First-principles data

Crystal; Space group; System; Functional; Result
alpha-quartz SiO2; P3221; C on O's site next to interstitial Cu, charge -1, C1 symmetry, atom: the defect's C, with 3 Si as neighbours; RPBE at r2SCAN's lattice; highest single-atom vibrational wavenumber with all other atoms frozen 1030 cm-1
diamond cubic silicon; -; fluorine interstitial next to the oxygen interstitial, charge +1, C1 but nearly Cs symmetry, atom: the defect's F, with 2 Si as neighbours; r2SCAN; "highest single-atom vibrational wavenumber with all other atoms frozen 543 cm-1; single-atom vibrational frequency along the axis of intermediate stiffness with all other atoms frozen 303 cm-1; ν̃_E (softest axis, all other atoms fixed) 147 cm-1"